r2SCAN run on NbHfSi2C4 (P3m1, No. 156), -1.5% (0001) biaxial strain finished: lowest ω_opt(Γ) (< 0 if imaginary) = 44.81 cm^-1